Relaxed structures from a DFT study of Cr on Si's site at the Frank partial of interstitial type in Si (Fd-3m)

They can include metastable forms and reference structures, such as a clean host or a free molecule. Learned potentials proposed many of the starting structures, and made any amorphous part.

The defect in the dipole's cell (CrSi623, net moment 4 μB), relaxed in r2SCAN:
624
Lattice="20.0514 -20.3168 -0.0005 20.2121 20.3168 -0.0013 0 0 15.3992" pbc="T T T"
Si 25.362 -12.387 0.02
Si 18.651 -9.764 0.018
Si 14.122 -9.162 0.004
Si 20.9 -9.011 0.038
Si 14.137 -6.771 0.043
Si 25.578 6.777 0.03
Si 18.801 9.022 0.038
Si 25.588 9.172 -0.003
Si 21.051 9.769 0.016
Si 14.338 12.404 0.024
Si 25.379 -10.041 0.056
Si 27.666 -9.51 0.098
Si 27.664 -7.123 0.112
Si 20.927 -6.659 0.075
Si 29.931 -6.534 0.121
Si 23.208 -5.968 0.093
Si 16.371 -5.897 0.066
Si 23.255 -3.591 0.128
Si 16.384 -3.517 0.116
Si 11.798 -2.813 0.12
Si 18.663 -2.737 0.124
Si 21.047 2.75 0.119
Si 27.954 2.828 0.093
Si 23.331 3.525 0.102
Si 16.454 3.605 0.136
Si 23.341 5.907 0.058
Si 16.498 5.982 0.097
Si 9.777 6.564 0.129
Si 18.778 6.67 0.075
Si 12.042 7.146 0.116
Si 12.04 9.531 0.099
Si 14.325 10.059 0.059
Si 29.946 -4.125 0.158
Si 25.546 -2.882 0.151
Si 25.574 -0.465 0.244
Si 18.714 -0.365 0.186
Si 20.991 0.377 0.181
Si 14.166 2.896 0.165
Si 9.757 4.166 0.176
Si 14.172 0.474 0.277
Si 11.91 -0.294 0.426
Si 27.847 0.33 0.392
Si 8.291 -1.338 1.476
Si 31.424 1.368 1.495
Si 6.003 -1.136 1.603
Si 33.719 1.173 1.587
Si 19.699 -19.144 1.746
Si 33.735 -1.092 1.708
Si 5.938 1.126 1.66
Si 3.826 1.956 1.744
Si 37.754 1.979 1.719
Si 22.076 18.351 1.738
Si 17.56 -15.997 1.84
Si 6.384 -4.769 1.841
Si 8.501 -3.635 1.841
Si 35.84 -1.944 1.751
Si 31.208 3.662 1.833
Si 33.334 4.764 1.818
Si 22.127 16.008 1.837
Si 19.928 19.162 1.76
Si 24.116 -16.061 1.873
Si 19.755 -15.206 1.859
Si 13.096 -13.222 1.858
Si 26.442 -13.25 1.944
Si 19.754 -12.874 1.899
Si 15.27 -12.234 1.887
Si 21.989 -12.144 1.92
Si 15.278 -9.875 1.924
Si 10.813 -9.574 1.891
Si 17.506 -9.018 1.946
Si 10.858 -7.195 1.889
Si 33.34 -4.739 1.916
Si 35.633 -4.245 1.881
Si 6.361 4.74 1.9
Si 28.861 7.195 1.869
Si 22.201 9.028 1.943
Si 28.898 9.579 1.882
Si 24.43 9.883 1.92
Si 17.705 12.162 1.918
Si 24.434 12.242 1.886
Si 19.942 12.882 1.899
Si 26.616 13.221 1.865
Si 19.934 15.213 1.858
Si 28.742 -10.436 2.027
Si 22.013 -9.808 1.96
Si 24.289 -9.179 1.983
Si 31.002 -7.483 2.034
Si 24.313 -6.815 2.016
Si 17.523 -6.655 1.986
Si 26.594 -6.195 2.04
Si 12.979 -6.032 1.971
Si 19.786 -5.88 2.003
Si 12.967 -3.595 2.035
Si 19.82 -3.515 2.042
Si 15.228 -2.735 2.048
Si 24.494 2.749 2.031
Si 19.891 3.53 2.04
Si 26.761 3.606 2.008
Si 19.922 5.894 2.002
Si 26.736 6.042 1.96
Si 13.109 6.21 2.045
Si 22.187 6.665 1.98
Si 15.391 6.828 2.02
Si 8.695 7.5 2.039
Si 15.412 9.192 1.986
Si 17.687 9.824 1.959
Si 10.957 10.451 2.026
Si 13.258 13.253 1.954
Si 26.633 -3.788 2.071
Si 28.911 -3.138 2.125
Si 22.111 -2.785 2.056
Si 22.148 -0.408 2.104
Si 17.571 0.423 2.118
Si 24.425 0.353 2.142
Si 17.6 2.8 2.063
Si 10.791 3.158 2.135
Si 13.071 3.802 2.08
Si 15.304 -0.339 2.174
Si 28.831 -0.702 2.407
Si 10.868 0.719 2.427
Si 8.812 -0.065 3.338
Si 30.869 0.082 3.339
Si 5.023 -1.927 3.55
Si 32.533 -1.58 3.618
Si 7.132 1.597 3.584
Si 34.648 1.94 3.569
Si 20.724 -18.344 3.68
Si 2.867 -1.158 3.655
Si 36.835 -1.142 3.678
Si 2.816 1.156 3.666
Si 36.799 1.172 3.662
Si 18.92 18.353 3.691
Si 20.828 -16.003 3.779
Si 23.046 -15.265 3.801
Si 16.469 -15.228 3.771
Si 23.077 -12.951 3.842
Si 16.433 -12.907 3.811
Si 18.646 -12.1 3.828
Si 11.962 -10.24 3.813
Si 9.709 -6.543 3.804
Si 5.179 -4.217 3.757
Si 9.725 -4.151 3.79
Si 32.252 -3.87 3.828
Si 7.442 3.88 3.822
Si 29.974 4.168 3.778
Si 34.515 4.23 3.754
Si 29.996 6.556 3.797
Si 32.134 7.709 3.788
Si 25.587 9.176 3.849
Si 27.749 10.241 3.81
Si 21.053 12.109 3.828
Si 27.788 12.607 3.793
Si 23.266 12.917 3.808
Si 16.618 12.958 3.847
Si 23.224 15.24 3.768
Si 16.646 15.272 3.808
Si 18.862 16.01 3.781
Si 25.357 -12.392 3.87
Si 25.374 -10.048 3.906
Si 18.652 -9.759 3.868
Si 27.659 -9.518 3.948
Si 14.12 -9.168 3.852
Si 20.9 -9.009 3.887
Si 14.137 -6.775 3.891
Si 20.925 -6.658 3.925
Si 23.204 -5.969 3.944
Si 16.371 -5.899 3.914
Si 23.339 5.91 3.908
Si 16.499 5.983 3.948
Si 18.779 6.671 3.924
Si 25.575 6.783 3.882
Si 18.801 9.023 3.887
Si 12.039 9.527 3.948
Si 21.052 9.768 3.866
Si 14.325 10.054 3.911
Si 14.34 12.397 3.879
Si 27.656 -7.135 3.962
Si 29.92 -6.552 3.974
Si 29.939 -4.154 4.016
Si 23.249 -3.592 3.98
Si 16.385 -3.518 3.964
Si 25.535 -2.882 4.004
Si 11.797 -2.814 3.97
Si 18.664 -2.737 3.971
Si 18.718 -0.365 4.03
Si 20.998 0.379 4.022
Si 21.047 2.752 3.967
Si 27.904 2.829 3.958
Si 14.167 2.896 4.014
Si 23.33 3.528 3.951
Si 16.454 3.606 3.985
Si 9.755 4.164 4.026
Si 9.776 6.562 3.979
Si 12.041 7.144 3.966
Si 25.528 -0.46 4.109
Si 14.171 0.474 4.125
Si 11.909 -0.295 4.275
Si 27.785 0.311 4.255
Si 8.288 -1.338 5.324
Si 31.38 1.356 5.328
Si 5.999 -1.136 5.454
Si 33.727 -1.104 5.549
Si 5.924 1.126 5.514
Si 33.664 1.156 5.476
Si 19.728 -19.146 5.615
Si 35.836 -1.941 5.605
Si 3.807 1.954 5.601
Si 37.795 1.982 5.602
Si 22.074 18.349 5.592
Si 19.925 19.159 5.615
Si 24.113 -16.065 5.723
Si 17.561 -15.993 5.692
Si 19.755 -15.205 5.709
Si 13.085 -13.208 5.719
Si 19.755 -12.873 5.75
Si 15.267 -12.232 5.739
Si 10.817 -9.585 5.741
Si 10.86 -7.202 5.738
Si 6.383 -4.771 5.691
Si 35.625 -4.242 5.726
Si 8.5 -3.634 5.69
Si 31.192 3.654 5.683
Si 6.358 4.738 5.749
Si 33.311 4.784 5.687
Si 28.848 7.21 5.733
Si 28.892 9.588 5.738
Si 24.433 12.243 5.737
Si 26.617 13.217 5.716
Si 19.937 15.214 5.71
Si 22.13 16.007 5.689
Si 26.44 -13.253 5.794
Si 21.989 -12.145 5.77
Si 15.276 -9.875 5.776
Si 22.011 -9.81 5.81
Si 24.286 -9.182 5.832
Si 17.504 -9.019 5.796
Si 17.521 -6.657 5.836
Si 12.98 -6.035 5.82
Si 33.33 -4.728 5.757
Si 26.727 6.044 5.815
Si 22.188 6.666 5.832
Si 22.201 9.028 5.794
Si 15.412 9.194 5.84
Si 17.688 9.819 5.812
Si 24.43 9.884 5.773
Si 17.708 12.155 5.774
Si 19.942 12.882 5.75
Si 13.253 13.263 5.8
Si 28.741 -10.44 5.877
Si 31.001 -7.492 5.883
Si 24.308 -6.819 5.865
Si 26.588 -6.2 5.889
Si 19.783 -5.882 5.853
Si 26.625 -3.793 5.92
Si 12.967 -3.597 5.884
Si 19.815 -3.518 5.893
Si 22.102 -2.787 5.907
Si 15.228 -2.737 5.896
Si 24.475 2.749 5.888
Si 17.6 2.799 5.911
Si 19.89 3.53 5.89
Si 26.736 3.607 5.877
Si 13.071 3.802 5.93
Si 19.923 5.895 5.853
Si 13.11 6.21 5.894
Si 15.39 6.829 5.871
Si 8.693 7.496 5.889
Si 10.956 10.445 5.876
Si 28.902 -3.147 5.972
Si 22.125 -0.41 5.959
Si 15.303 -0.34 6.02
Si 17.571 0.422 5.962
Si 24.389 0.352 6.003
Si 10.791 3.157 5.985
Si 28.813 -0.708 6.255
Si 10.871 0.718 6.276
Si 8.816 -0.065 7.185
Si 30.847 0.092 7.194
Si 5.022 -1.927 7.401
Si 7.138 1.597 7.427
Si 34.623 1.941 7.436
Si 32.518 -1.57 7.466
Si 2.865 -1.157 7.508
Si 36.822 -1.137 7.534
Si 2.804 1.156 7.534
Si 36.777 1.176 7.518
Si 18.909 18.356 7.547
Si 20.709 -18.346 7.564
Si 20.827 -16.004 7.631
Si 16.468 -15.229 7.622
Si 5.179 -4.217 7.608
Si 9.726 -4.152 7.637
Si 29.969 4.167 7.631
Si 34.512 4.234 7.605
Si 29.995 6.555 7.65
Si 27.788 12.607 7.647
Si 23.223 15.241 7.621
Si 18.859 16.013 7.629
Si 23.045 -15.266 7.65
Si 23.076 -12.952 7.693
Si 16.432 -12.907 7.661
Si 25.356 -12.394 7.72
Si 18.644 -12.101 7.678
Si 11.961 -10.24 7.671
Si 18.65 -9.76 7.718
Si 14.12 -9.168 7.705
Si 20.898 -9.011 7.737
Si 14.136 -6.775 7.742
Si 9.71 -6.544 7.652
Si 32.248 -3.861 7.677
Si 7.442 3.881 7.671
Si 25.576 6.781 7.742
Si 32.132 7.709 7.654
Si 18.801 9.023 7.741
Si 25.587 9.174 7.702
Si 21.052 9.768 7.717
Si 27.749 10.241 7.669
Si 21.053 12.109 7.679
Si 14.335 12.413 7.73
Si 23.265 12.918 7.66
Si 16.616 12.963 7.696
Si 16.644 15.276 7.653
Si 25.373 -10.051 7.755
Si 27.658 -9.52 7.797
Si 27.654 -7.139 7.81
Si 20.922 -6.66 7.775
Si 29.918 -6.557 7.819
Si 23.201 -5.972 7.793
Si 16.369 -5.9 7.765
Si 23.242 -3.596 7.83
Si 16.382 -3.52 7.814
Si 11.799 -2.814 7.819
Si 18.66 -2.739 7.822
Si 21.041 2.751 7.82
Si 27.896 2.827 7.816
Si 23.323 3.528 7.81
Si 16.456 3.604 7.835
Si 23.339 5.909 7.762
Si 16.499 5.98 7.797
Si 9.777 6.563 7.829
Si 18.779 6.671 7.776
Si 12.042 7.145 7.816
Si 12.04 9.528 7.798
Si 14.322 10.065 7.762
Si 29.936 -4.163 7.858
Si 25.527 -2.888 7.852
Si 18.704 -0.366 7.881
Si 20.976 0.378 7.874
Si 14.167 2.896 7.864
Si 9.756 4.164 7.876
Si 25.507 -0.467 7.954
Si 14.174 0.474 7.975
Si 11.912 -0.295 8.124
Si 27.761 0.304 8.097
Si 8.293 -1.339 9.172
Si 31.369 1.365 9.185
Si 6.005 -1.136 9.301
Si 33.703 -1.076 9.4
Si 5.941 1.126 9.36
Si 33.658 1.189 9.375
Si 3.83 1.956 9.447
Si 22.07 18.352 9.443
Si 19.668 -19.143 9.489
Si 17.556 -15.999 9.543
Si 6.385 -4.769 9.541
Si 8.502 -3.635 9.539
Si 35.811 -1.929 9.462
Si 37.712 1.975 9.494
Si 31.198 3.662 9.531
Si 22.125 16.01 9.54
Si 19.919 19.163 9.467
Si 24.116 -16.061 9.573
Si 19.752 -15.209 9.558
Si 13.093 -13.22 9.579
Si 26.443 -13.249 9.644
Si 19.75 -12.877 9.601
Si 15.268 -12.235 9.592
Si 21.985 -12.148 9.62
Si 15.277 -9.876 9.628
Si 10.815 -9.576 9.593
Si 17.503 -9.02 9.647
Si 10.859 -7.196 9.588
Si 33.33 -4.697 9.615
Si 35.627 -4.234 9.572
Si 6.361 4.741 9.599
Si 33.328 4.766 9.552
Si 28.859 7.196 9.596
Si 22.201 9.028 9.645
Si 28.898 9.579 9.594
Si 24.43 9.884 9.624
Si 17.704 12.164 9.627
Si 24.434 12.242 9.587
Si 19.941 12.884 9.6
Si 26.616 13.221 9.566
Si 19.931 15.216 9.56
Si 28.743 -10.434 9.727
Si 22.009 -9.813 9.659
Si 24.285 -9.185 9.681
Si 31.004 -7.485 9.731
Si 24.306 -6.823 9.715
Si 17.52 -6.658 9.687
Si 26.586 -6.205 9.736
Si 12.98 -6.032 9.67
Si 19.781 -5.884 9.703
Si 12.967 -3.595 9.734
Si 19.812 -3.52 9.743
Si 15.228 -2.736 9.747
Si 24.481 2.744 9.74
Si 19.889 3.529 9.743
Si 19.922 5.893 9.704
Si 26.736 6.035 9.67
Si 13.11 6.21 9.744
Si 22.186 6.665 9.684
Si 15.391 6.828 9.719
Si 8.696 7.501 9.739
Si 15.412 9.193 9.685
Si 17.686 9.826 9.663
Si 10.959 10.45 9.726
Si 13.251 13.284 9.656
Si 26.618 -3.803 9.767
Si 28.896 -3.16 9.808
Si 22.099 -2.79 9.758
Si 22.107 -0.412 9.804
Si 24.363 0.349 9.84
Si 17.571 0.422 9.818
Si 17.599 2.799 9.763
Si 10.792 3.157 9.835
Si 26.752 3.595 9.751
Si 13.072 3.802 9.78
Si 15.304 -0.34 9.873
Si 28.788 -0.736 10.072
Si 10.873 0.718 10.125
Si 8.819 -0.068 11.035
Si 30.805 0.082 11.04
Si 5.027 -1.927 11.248
Si 7.144 1.597 11.279
Si 20.735 -18.343 11.39
Si 32.549 -1.477 11.374
Si 2.872 -1.158 11.354
Si 36.824 -1.124 11.378
Si 2.825 1.156 11.369
Si 36.638 1.184 11.408
Si 18.908 18.358 11.396
Si 20.829 -16.001 11.48
Si 23.047 -15.261 11.5
Si 16.46 -15.25 11.471
Si 16.425 -12.922 11.513
Si 23.08 -12.946 11.542
Si 18.637 -12.109 11.529
Si 11.965 -10.227 11.518
Si 9.71 -6.542 11.503
Si 5.18 -4.217 11.457
Si 9.726 -4.15 11.488
Si 32.279 -3.799 11.547
Si 34.412 1.838 11.493
Si 7.444 3.882 11.521
Si 30.019 4.162 11.503
Si 34.52 4.161 11.464
Si 30.023 6.552 11.513
Si 32.141 7.73 11.502
Si 27.748 10.244 11.516
Si 21.053 12.11 11.527
Si 27.788 12.61 11.495
Si 23.265 12.918 11.508
Si 23.224 15.24 11.468
Si 16.631 15.296 11.512
Si 18.854 16.015 11.481
Si 25.362 -12.386 11.569
Si 25.38 -10.04 11.605
Si 18.647 -9.767 11.568
Si 27.667 -9.506 11.648
Si 14.123 -9.16 11.555
Si 20.895 -9.017 11.587
Si 14.138 -6.77 11.592
Si 20.918 -6.667 11.625
Si 23.196 -5.981 11.643
Si 16.372 -5.897 11.616
Si 23.34 5.907 11.611
Si 16.498 5.982 11.647
Si 18.778 6.67 11.625
Si 25.577 6.779 11.588
Si 18.801 9.022 11.588
Si 25.588 9.173 11.551
Si 12.04 9.53 11.648
Si 21.051 9.769 11.566
Si 14.325 10.06 11.607
Si 14.337 12.405 11.571
Si 16.613 12.976 11.551
Si 27.668 -7.119 11.66
Si 29.938 -6.534 11.668
Si 29.962 -4.128 11.704
Si 23.235 -3.61 11.681
Si 16.384 -3.517 11.665
Si 25.516 -2.909 11.7
Si 11.799 -2.813 11.669
Si 18.662 -2.737 11.673
Si 18.712 -0.365 11.737
Si 20.988 0.378 11.734
Si 21.045 2.75 11.671
Si 27.951 2.78 11.685
Si 14.167 2.896 11.715
Si 23.326 3.525 11.658
Si 16.454 3.605 11.686
Si 9.757 4.165 11.725
Si 9.778 6.564 11.679
Si 12.043 7.146 11.666
Si 25.46 -0.503 11.778
Si 14.173 0.474 11.827
Si 27.687 0.288 11.892
Si 11.911 -0.295 11.975
Si 8.293 -1.339 13.023
Si 30.284 1.391 12.987
Si 6.005 -1.135 13.151
Si 5.94 1.127 13.21
Si 19.713 -19.146 13.306
Si 35.801 -1.88 13.307
Si 33.753 -0.879 13.296
Cr 32.78 1.312 13.254
Si 3.828 1.957 13.294
Si 37.77 1.967 13.289
Si 22.078 18.348 13.287
Si 19.932 19.16 13.309
Si 24.117 -16.06 13.422
Si 17.562 -16.005 13.391
Si 19.753 -15.206 13.408
Si 13.107 -13.174 13.424
Si 19.755 -12.874 13.449
Si 15.28 -12.213 13.441
Si 10.814 -9.574 13.441
Si 10.859 -7.195 13.438
Si 6.384 -4.769 13.391
Si 35.607 -4.198 13.428
Si 8.502 -3.635 13.389
Si 31.332 3.576 13.358
Si 6.362 4.741 13.449
Si 33.379 4.827 13.38
Si 28.857 7.207 13.434
Si 28.896 9.586 13.439
Si 24.434 12.243 13.436
Si 19.941 12.883 13.448
Si 26.616 13.221 13.415
Si 19.933 15.215 13.407
Si 22.128 16.007 13.387
Si 26.444 -13.248 13.494
Si 21.99 -12.142 13.47
Si 15.287 -9.861 13.477
Si 22.015 -9.806 13.509
Si 24.293 -9.175 13.532
Si 17.51 -9.011 13.497
Si 17.525 -6.651 13.537
Si 12.98 -6.031 13.52
Si 33.329 -4.728 13.451
Si 26.741 6.03 13.509
Si 22.187 6.665 13.531
Si 22.2 9.028 13.493
Si 15.412 9.193 13.534
Si 17.687 9.822 13.51
Si 24.429 9.885 13.471
Si 17.705 12.159 13.471
Si 13.258 13.261 13.495
Si 28.743 -10.433 13.576
Si 31.004 -7.48 13.582
Si 24.319 -6.809 13.564
Si 26.604 -6.182 13.588
Si 19.785 -5.879 13.554
Si 26.647 -3.771 13.617
Si 12.968 -3.594 13.585
Si 19.817 -3.516 13.594
Si 28.939 -3.108 13.649
Si 22.104 -2.788 13.609
Si 15.229 -2.735 13.597
Si 24.492 2.74 13.584
Si 17.6 2.8 13.613
Si 19.89 3.529 13.592
Si 26.759 3.587 13.572
Si 13.071 3.802 13.63
Si 19.922 5.894 13.553
Si 13.109 6.21 13.594
Si 15.391 6.829 13.569
Si 8.697 7.502 13.588
Si 10.959 10.453 13.576
Si 22.133 -0.411 13.666
Si 15.304 -0.339 13.724
Si 24.403 0.342 13.705
Si 17.571 0.423 13.669
Si 10.791 3.158 13.685
Si 28.88 -0.625 13.886
Si 10.871 0.719 13.976
Si 8.818 -0.067 14.886
Si 31.026 0.126 14.874
Si 34.51 1.822 14.935
Si 5.026 -1.927 15.098
Si 7.143 1.597 15.13
Si 20.733 -18.343 15.233
Si 32.589 -1.611 15.158
Si 2.871 -1.158 15.203
Si 36.844 -1.131 15.23
Si 2.823 1.156 15.218
Si 36.711 1.18 15.182
Si 18.924 18.352 15.238
Si 20.83 -16.001 15.328
Si 16.455 -15.254 15.32
Si 23.048 -15.261 15.35
Si 5.18 -4.216 15.306
Si 9.726 -4.15 15.338
Si 30.043 4.143 15.283
Si 34.522 4.136 15.285
Si 30.022 6.537 15.333
Si 32.135 7.728 15.344
Si 27.788 12.61 15.345
Si 23.224 15.24 15.318
Si 16.636 15.29 15.344
Si 18.859 16.011 15.328
Si 16.427 -12.924 15.359
Si 23.08 -12.946 15.392
Si 18.64 -12.108 15.377
Si 11.962 -10.229 15.368
Si 9.709 -6.541 15.353
Si 32.273 -3.896 15.383
Si 7.443 3.882 15.371
Si 27.747 10.245 15.363
Si 21.053 12.11 15.376
Si 23.265 12.918 15.358
Si 16.615 12.971 15.388
